| formula | case | theory | remark | result |
|---|---|---|---|---|
| clean Si(001)-2×1, with its top three layers of Ge | reaction SiH3CH3(g) → SiH2CH3* + H* (dissociative adsorption) at the two atoms of one dimer (bare Ge and bare Ge), 2.36 nm² cell | r2SCAN+rVV10 | - | zero-point vibrational energy (ZPVE) correction to the barrier height, measured from the adsorbed state -0.05 eV; ΔE$_{ZPE}$ of the TS with respect to the separated reactants -0.03 eV; zero-point energy correction to the adsorption energy before reaction 0.02 eV; ΔE$_{ZPE}$ of the product state, referenced to the separated reactants 0.02 eV |
| bare InN(11-20) | reaction Be (adatom) + In (top layer) → Be (top layer) + In (adatom) (an adatom's exchange into the top layer), 1.40 nm² cell | r2SCAN+rVV10 | - | E$_{ZPE}$(TS) − E$_{ZPE}$(initial state) -0.01 eV; zero-point vibrational contribution to the energy of reaction 0.02 eV |
| bare GaN(11-20) | reaction Si (adatom) + Ga (top layer) → Si (top layer) + Ga (adatom) (an adatom's exchange into the top layer), 1.14 nm² cell | r2SCAN+rVV10 | its electronic state is in doubt | E$_{ZPE}$(TS) − E$_{ZPE}$(initial state) -0.02 eV |
| bare (0001) surface of α-Al$_2$O$_3$ | reaction HfCl4 → HfCl3* + Cl* (dissociative adsorption), 1.37 nm² cell | r2SCAN+rVV10 | - | zero-point vibrational energy (ZPVE) correction to the barrier height, measured from the adsorbed state -0.02 eV; ΔE$_{ZPE}$ of the TS with respect to the separated reactants 0.02 eV; zero-point energy correction to the adsorption energy before reaction 0.04 eV; ΔE$_{ZPE}$ of the product state, referenced to the separated reactants 0.02 eV |
| Ge(001) 2×1 surface without co-adsorbates | reaction GeH2* → GeH* + H* (decomposition of an adsorbed fragment; the group's H moves to a surface Ge atom that is two bonds from its site) bridging the two atoms of one dimer (Ge and Ge), 2.56 nm² cell | r2SCAN+rVV10 | - | E$_{ZPE}$(TS) − E$_{ZPE}$(initial state) -0.11 eV; zero-point vibrational contribution to the energy of reaction -0.01 eV |
| β2(2×4) reconstruction of otherwise bare GaAs(001) | reaction C2H5* → H* + C2H4(g) (β-hydride elimination; the group's β H atom goes to a surface Ga atom that is bonded to its site) at the two atoms of one dimer (As-C2H5 and bare As), the dimer is a top one, 2.55 nm² cell | r2SCAN+rVV10 | the saddle covers only part of the step | E$_{ZPE}$(TS) − E$_{ZPE}$(initial state) -0.22 eV |
| a-InGaZnO$_4$ with 6.9 OH/nm² | reaction O-SnMe3* + H2O → O-SnMe2(OH)* + CH4 (co-reactant's ligand exchange; following O-H* + SnMe4 → O-SnMe3* + CH4; the grafted Sn is bonded to one O of the surface), 1.16 nm² cell | r2SCAN+rVV10 | one patch of a glass that a learned potential made | zero-point vibrational energy (ZPVE) correction to the barrier height, measured from the adsorbed state -0.14 eV; ΔE$_{ZPE}$ of the TS with respect to the separated reactants -0.03 eV; zero-point energy correction to the adsorption energy before reaction 0.10 eV; ZPE correction to the reaction energy, separated reactants → separated products 0.05 eV |
| α-cristobalite SiO$_2$(101) at a single-silanol coverage of 4.9 groups/nm² | etch step (*O)3Ti(OH) + HCl(g) → (*O)3TiCl + H2O(g) (HCl replacing OH; Ti in place of the reacting Si atom), 1.63 nm² cell | r2SCAN+rVV10 | the saddle covers only a later part of the step | zero-point correction to the activation barrier (from the start of the path) -0.02 eV; ΔE$_{ZPE}$ of the transition state vs. separated reactants 0.16 eV |
| adsorbate-free Ir(111) | reaction Ru(EtCp)2 → C14H17Ru* + H* (dissociative adsorption), 1.02 nm² cell | r2SCAN+rVV10 | other bonds change too | ZPE(TS) − ZPE(initial state of the path) -0.13 eV; ΔE$_{ZPE}$ of the TS with respect to the separated reactants -0.15 eV; ΔE$_{ZPE}$ of the product state, referenced to the separated reactants -0.16 eV |
| otherwise bare AlN(10-10) | reaction C2H5* + H* → C2H6(g) (recombinative desorption) at two bonded surface atoms (Al-C2H5 and N-H), 1.23 nm² cell | r2SCAN+rVV10 | - | E$_{ZPE}$(TS) − E$_{ZPE}$(initial state) -0.11 eV; zero-point energy correction to the reaction energy to the separated products -0.03 eV |
| amorphous Si$_3$N$_4$ with 4.3 × 10¹⁴ F/cm² and 4.3 × 10¹⁴ NH/cm² | etch step (*N)3SiF + HF(g) + H2O(g) → (*N)2SiF2 + *NH + H2O(g) (HF breaking the Si-N back bond, with H2O as the proton's relay), at the Si that starts bonded to F at 1.58, N at 1.73, N at 1.77 and N at 1.80 Å, whose 1.77 Å bond breaks, 1.16 nm² cell | r2SCAN+rVV10 | one patch of a glass that a learned potential made; one site of one small amorphous model; the surface is metastable, as it has a lower form | ZPE correction to E$_a$ (adsorbed state → TS) -0.08 eV; ΔE$_{ZPE}$ of the transition state vs. separated reactants 0.09 eV; ZPVE correction to ΔE$_{coads}$ of the two molecules in the pre-reaction state 0.16 eV |
| H-terminated Si(111) with one H per top-layer Si atom | etch step (*Si)GeH2Cl → *SiCl + GeH2(g) (GeH2 leaving), 1.15 nm² cell | r2SCAN+rVV10 | the saddle covers only part of the step | ZPE(TS) − ZPE(IS) -0.07 eV |
| otherwise hydrogen-terminated 4H-SiC(000-1) surface with steps one bilayer high | reaction GeH4(g) → GeH3* + H* (dissociative adsorption; GeH3 goes to the C atom and H to the Si atom) at an atom of a step's edge and a top atom bonded to it (bare Si and bare C), 2.62 nm² cell | r2SCAN+rVV10 | - | zero-point vibrational energy (ZPVE) correction to the barrier height, measured from the adsorbed state 0.00 eV; ΔE$_{ZPE}$ of the TS with respect to the separated reactants 0.04 eV; zero-point energy correction to the adsorption energy before reaction 0.04 eV; ΔE$_{ZPE}$ of the product state, referenced to the separated reactants 0.10 eV |
| chlorinated m-HfO$_2$(-111) with 2.3 terminal and 6.9 bridging Cl per nm² | etch step *HfCl3 + *O + HF(g) + H2O(g) → *HfCl3-F + *O-H + H2O(g) (HF splitting its H-F bond over HfCl3 and O, with H2O as the proton's relay), 1.31 nm² cell | r2SCAN+rVV10 | includes the strain of a crowded layer; the saddle covers only a later part of the step | ZPE correction to E$_a$, referenced to the start of the path -0.04 eV; ZPVE correction to the saddle-point energy relative to isolated reactants 0.12 eV |
| bare tetragonal SrTiO3(001), TiO2-ended | etch step *OH + *OH → *O + H2O(g) (H2O forming from OH and a neighbouring OH; once the site has reacted with 2 HF), 1.21 nm² cell | r2SCAN+rVV10 | the initial surface may have a lower form | ZPE(TS) − ZPE(IS) -0.08 eV; zero-point correction to the reaction energy to the separated products -0.12 eV |
| clean Ge$_{0.875}$Sn$_{0.125}$(001)-(2×1) surface, pseudomorphically strained to Ge (−1.9% strain) | reaction SiH2Cl2(g) → SiHCl2* + H* (dissociative adsorption) at the two atoms of one dimer (bare Ge and bare Ge), 2.56 nm² cell | r2SCAN+rVV10 | one random arrangement of the alloy | zero-point vibrational energy (ZPVE) correction to the barrier height, measured from the adsorbed state -0.04 eV; ΔE$_{ZPE}$ of the TS with respect to the separated reactants -0.04 eV; zero-point energy correction to the adsorption energy before reaction 0.00 eV; ΔE$_{ZPE}$ of the product state, referenced to the separated reactants 0.00 eV |
| hydroxylated (001) surface of anatase TiO$_2$ with 4.7 terminal OH per nm² | etch step HBr(g) → Br (on 1 Ti) + H (on 1 O) (HBr splitting its H-Br bond, starting over Ti and O), 1.28 nm² cell | r2SCAN+rVV10 | - | ΔZPE of activation from the adsorbed state -0.05 eV; ZPVE correction to the saddle-point energy relative to isolated reactants -0.02 eV; zero-point correction to the adsorption energy before reaction 0.03 eV; zero-point contribution to the reaction energy, referenced to the separated reactants and taken to the product 0.12 eV |
| Nb(110) with 0.8×10¹⁴ F/cm² on its terrace | etch step *NbF2 + *F → NbF3(g) (the Nb is an adatom, and takes F from the terrace), 1.23 nm² cell | r2SCAN+rVV10 | - | ZPE(TS) − ZPE(IS) -0.02 eV |
| bare AlAs (110) surface | reaction SiH4(g) → SiH3* + H* (dissociative adsorption; SiH3 goes to the As atom and H to the Al atom) at two bonded surface atoms (bare Al and bare As), 1.36 nm² cell | r2SCAN+rVV10 | - | ΔZPE (adsorbed reactants → transition state) -0.02 eV; change in zero-point energy from the separated reactants to the transition state 0.03 eV; zero-point energy correction to the adsorption energy before reaction 0.05 eV; zero-point correction to the reaction energy (from the separated reactants to the product) 0.02 eV |
| Mo(110) with 3.6×10¹⁴ F/cm² on its terrace | etch step *MoOF + *F → MoOF2(g) (the Mo is an adatom, and takes F from the terrace), 1.12 nm² cell | r2SCAN+rVV10 | - | ZPE(TS) − ZPE(IS) -0.01 eV |
| otherwise clean Si(001)-2×1, with one Sn atom in the nearest like top site that isn't bonded to the site | reaction H* + H* → H2(g) (recombinative desorption) at the two atoms of one dimer (Si-H and Si-H), 2.36 nm² cell | r2SCAN+rVV10 | - | E$_{ZPE}$(TS) − E$_{ZPE}$(initial state) -0.10 eV; zero-point energy correction to the reaction energy to the separated products -0.16 eV |
| hydroxylated monoclinic ZrO2(-111), with 4.5 bridging OH per nm² | reaction O-H* + O-Zr(NMe2)3* → (O)2Zr(NMe2)2* + HNMe2 (later ligand exchange; following O-H* + Zr(NMe2)4 → O-Zr(NMe2)3* + HNMe2; the grafted Zr is bonded to two O of the surface), 1.33 nm² cell | r2SCAN+rVV10 | - | E$_{ZPE}$(TS) − E$_{ZPE}$(initial state) -0.13 eV |
| bare Ru(0001) | reaction W(CO)6 → W(CO)5* + CO* (dissociative adsorption), 1.01 nm² cell | r2SCAN+rVV10 | - | zero-point correction to the activation barrier (from an intermediate) -0.01 eV; ΔE$_{ZPE}$ of the TS with respect to the separated reactants -0.09 eV; zero-point energy correction to the adsorption energy before reaction -0.07 eV; ΔE$_{ZPE}$ of the product state, referenced to the separated reactants -0.09 eV |
| amorphous Si2N2O with 1.7 NH2, 3.4 OH and 3.4 NH per nm² | etch step (*NH)(*O)SiF2 + HF(g) + HF(g) → (*O)SiF3···*NH2 + HF(g) (HF adding across the Si-N back bond, with a second HF as the proton's relay; once the site has reacted with 1 HF), at the Si that starts bonded to F at 1.58, F at 1.60, O at 1.62 and N at 1.68 Å, 1.18 nm² cell | r2SCAN+rVV10 | one patch of a glass that a learned potential made; one site of one small amorphous model; the surface is metastable, as it has a lower form | ZPE correction to E$_a$ (adsorbed state → TS) 0.09 eV; ΔE$_{ZPE}$ of the transition state vs. separated reactants 0.21 eV; ZPVE correction to ΔE$_{coads}$ of the two molecules in the pre-reaction state 0.12 eV |